First-principles data

At the LAK on r2SCAN geometries level, an O atom (bonded to 1 In and 3 Ga; 2.63 Å from the defect) at an O vacancy holding two H (charge +2; as one H on metal and a hydroxyl; the missing O was bonded to 2 In, 1 Ga and 1 Zn; nearest metals In at 2.0 Å, Zn at 2.1 Å, Ga at 2.3 Å, In at 2.8 Å and Zn at 3.2 Å) in am-InGaZnO4 (remark: such values missed their lab check; a learned potential made the glass) shows a ¹⁷O quadrupolar coupling constant C_Q of -2.73 MHz.